First-principles data

Within r2SCAN, an In atom (bonded to 5 O; 3.73 Å from the defect) at interstitial H (charge -1; as a hydroxyl; nearest metals Zn at 2.4 Å, Ga at 2.4 Å, Zn at 2.5 Å, In at 2.7 Å and In at 2.8 Å) in non-crystalline InGaZnO4 (remark: such values missed their lab check, which had only other elements; a learned potential made the glass; metals trap two of the electrons, and in HSE06 such forms are almost never as stable as charge +1) is found to have a ¹¹⁵In NQCC (C_Q) of -308 MHz and a η_Q of 0.88.